{"formula": "gas-phase reaction HiPr-amd → CH3CH(CH3)NC(CH3)NC(CH3)CH3 + H2", "case": "HiPr-amd: N,N'-diisopropylacetamidine", "xc": "optB88-vdW//PBE0-D3(BJ)", "remark": "not checked against measurements", "ΔrH(298 K) [kJ/mol]": 80.3}
{"formula": "interstitial O at the asymmetric 61.9° grain boundary (1 -5 5)/(-7 -1 1) (Σ17) in bcc Mo", "case": "site ranked 32 of 60 from the most stable by a learned potential, 0.71 solute atoms per nm²", "xc": "PBEsol + Landauer transport", "remark": "the same calculation in r2SCAN missed its lab check on pure metals' clean boundaries", "solute contribution to the specific grain boundary resistance [fΩ m²]": 0.059, "ASR (area-specific resistance) [fΩ m²]": 0.958, "mean electron reflectivity seen from the (1 -5 5) grain [%]": 53.2, "mean electron reflectivity seen from the (-7 -1 1) grain [%]": 55.5, "areal Landauer conductance [×10¹⁵ S/m²]": 0.5675}